the reaction HCOOH* → CHOH* + O* on Ir(211) precovered with 1.6 (MeCp) per nm², 1.82 nm² cell by RPBE//rev-vdW-DF2 => barrier height from the adsorbed reactant to the transition state 0.60 eV, reverse activation energy relative to the separately adsorbed products 1.21 eV
CH3OH(a) → CH3(a) + OH(a) on Mo(321) precovered with 2.7 × 10¹⁴ CH2CHCH2/cm², A = 1.11 nm² by rev-vdW-DF2 (remark: this method missed its lab check on clean surfaces' barriers; a structure isn't fully relaxed) => barrier height from the adsorbed reactant to the transition state 0.79 eV, reverse activation energy relative to the separately adsorbed products 2.84 eV, change in transition-state energy from the clean surface, with both energies relative to the gas 0.30 eV
surface step AlH(CH3)2Cl* → AlH(CH3)Cl* + CH3* on aluminum/copper-terminated θ-CuAl2(101) by RPBE//rev-vdW-DF2 (remark: a bond is so stretched that an adsorbate may be little more than its pieces; the barrier may be far too high, as the path may not begin at the reactant's lowest pose) => barrier height from the adsorbed reactant to the transition state 0.88 eV
elementary step CHOH* + * → CH* + OH* on Rh(100) by r2SCAN+rVV10//rev-vdW-DF2 (remark: the same calculation in rev-vdW-DF2 missed its lab check) => barrier height from the adsorbed reactant to the transition state 0.34 eV
AlF2(ads) → AlF(ads) + F(ads) on Al-terminated Ni2Al3(10-11) by r2SCAN+rVV10//rev-vdW-DF2 (remark: the same calculation in rev-vdW-DF2 missed its lab check) => barrier height from the adsorbed reactant to the transition state 0.44 eV
N2H4(ad) → 2 NH2(ad) on Ru(0001) (CH3 precoverage: 5.9 nm⁻²), A = 1.02 nm² by rev-vdW-DF2 (remark: this method missed its lab check on clean surfaces' barriers) => barrier height from the adsorbed reactant to the transition state 0.28 eV, reverse activation energy relative to the separately adsorbed products 1.89 eV, change in transition-state energy from the clean surface, with both energies relative to the gas 0.44 eV
the reaction SiClN(C(CH3)(NCH3))(CH3)* → Me-amd* + SiCl* on Co/Si-terminated CoSi2(110), Me-amd: N,N'-dimethylacetamidinate by optB88-vdW//rev-vdW-DF2 (remark: the same calculation in rev-vdW-DF2 missed its lab check) => barrier height from the adsorbed reactant to the transition state 0.48 eV
ScBr3* → ScBr2* + Br* on the Sc/Si-terminated ScSi(010) surface (lattice constants c < a < b) by r2SCAN+rVV10//rev-vdW-DF2 (remark: the same calculation in rev-vdW-DF2 missed its lab check) => barrier height from the adsorbed reactant to the transition state 0.64 eV, transition-state energy referenced to the vapor-phase reactant -3.63 eV
reaction Ni(tmeda)Cl2* → NiCl2* + tmeda* on Ni/Si-terminated NiSi(111) precovered with 5.2 Cl per nm², 1.54 nm² cell, tmeda: tetramethylethylenediamine by r2SCAN+rVV10//rev-vdW-DF2 (remark: the same calculation in rev-vdW-DF2 missed its lab check on clean surfaces' barriers; the layer rearranges into a higher form than its reference, and a lower one may exist; the search may have missed a lower arrangement of the layer; the path may rise further; only an estimate, as no saddle converged; may be bound too weakly, as this method favours another spin; the top lies below the separated reactants or products) => barrier height from the adsorbed reactant to the transition state -0.09 eV
loss of N(CH3)2 from adsorbed Al(N(CH3)2)F2, giving AlF2* + N(CH3)2* on Al-terminated D023-ZrAl3(110) by rev-vdW-DF2 (remark: this method missed its lab check) => barrier height from the adsorbed reactant to the transition state 0.84 eV, transition-state energy referenced to the vapor-phase reactant -1.82 eV
reaction CoCp(CO)2* → Co(cyclo[CCHCHCHCH])(CO)2* + H* on Co/Si-terminated CoSi(100) precovered with 20.5 Co per nm², A = 1.56 nm² by RPBE//rev-vdW-DF2 (remark: may include the slab's own magnetism; a pose with a barely broken bond is lower; an adsorbate's ring lies on the surface, and has nearly left its metal; an adsorbed state may be short-lived; it may split as it lands) => barrier height from the adsorbed reactant to the transition state 0.97 eV
dissociation of adsorbed HCHO into adsorbed HCO and H on the Al/Ru-terminated RuAl(110) surface by rev-vdW-DF2 (remark: this method missed its lab check) => barrier height from the adsorbed reactant to the transition state 0.03 eV, transition-state energy referenced to the vapor-phase reactant -1.70 eV
the reaction Ti(N(CH3)2)3(Cp)* → Ti(N(CH3)2)2(Cp)* + N(CH3)2* on Si-terminated C54-TiSi2(111) precovered with 2.8 (Cp) per nm², 1.82 nm² cell by r2SCAN+rVV10//rev-vdW-DF2 (remark: the same calculation in rev-vdW-DF2 missed its lab check on clean surfaces' barriers) => barrier height from the adsorbed reactant to the transition state 1.36 eV, transition-state energy referenced to the vapor-phase reactant 0.59 eV
reaction Mo(N(CH3)2)4* → Mo(N(CH3)2)3* + N(CH3)2* on Si-terminated tetragonal MoSi2(112) precovered with 1.2 N(CH3)2 per nm², A = 1.65 nm² by optB88-vdW//rev-vdW-DF2 (remark: the same calculation in rev-vdW-DF2 missed its lab check on clean surfaces' barriers; the saddle has no imaginary mode on a rigid slab; the barrier may be too low, as DFT didn't follow the whole path) => barrier height from the adsorbed reactant to the transition state 0.00 eV, reverse activation energy relative to the separately adsorbed products 2.30 eV, transition-state energy referenced to the vapor-phase reactant -3.32 eV